DFT results

compound; theory; remark; result
amorphous 62.5Al2O3-16.7HfO2-16.7ZrO2-4.2La2O3 (mol%); r2SCAN with HSE06's shift; a learned potential made the glass; "calculated E_Tauc 5.69 eV; refractive index n at λ = 633 nm 1.802"
amorphous Si63Al15Sr12Li10 oxide; r2SCAN with HSE06's shift; a learned potential made the glass; "calculated E_Tauc 6.71 eV; refractive index n at λ = 633 nm 1.521"
amorphous As28Ge21Te29Se22; r2SCAN with HSE06's shift; "a learned potential made the glass; this method failed a lab check: Tauc gap, between like materials"; calculated E_Tauc 0.937 eV
amorphous 77.9SiO2-16.3B2O3-5.8BaO (mol%); r2SCAN with HSE06's shift; a learned potential made the glass; "calculated E_Tauc 7.03 eV; refractive index n at λ = 633 nm 1.477"
amorphous Ge39Si30Se31; r2SCAN with HSE06's shift; "a learned potential made the glass; this method failed a lab check: Tauc gap, between like materials"; calculated E_Tauc 0.810 eV
amorphous Ge46As17Te24Se13; r2SCAN with HSE06's shift; "a learned potential made the glass; this method failed a lab check: Tauc gap, between like materials"; calculated E_Tauc 0.486 eV
amorphous Ge13Sb8Se59S20; r2SCAN with HSE06's shift; "a learned potential made the glass; this method failed a lab check: Tauc gap, between like materials"; calculated E_Tauc 1.76 eV
amorphous As40Ge10Se50; r2SCAN with HSE06's shift; "a learned potential made the glass; this method failed a lab check: Tauc gap, between like materials"; calculated E_Tauc 1.40 eV
amorphous 82ZrO2-18SiO2 (mol%); r2SCAN with HSE06's shift; a learned potential made the glass; "calculated E_Tauc 5.19 eV; refractive index n at λ = 633 nm 2.091"
amorphous Hf0.74Y0.15Si0.11O1.4N0.35; r2SCAN with HSE06's shift; a learned potential made the glass; "calculated E_Tauc 3.98 eV; refractive index n at λ = 633 nm 2.163"
amorphous 33.8La2O3-62.1TiO2-4.1Ta2O5 (mol%); r2SCAN with HSE06's shift; a learned potential made the glass; "calculated E_Tauc 4.58 eV; refractive index n at λ = 633 nm 2.164"
amorphous 54SiO2-25.5B2O3-20.4Al2O3 (mol%); r2SCAN with HSE06's shift; a learned potential made the glass; "calculated E_Tauc 7.02 eV; refractive index n at λ = 633 nm 1.490"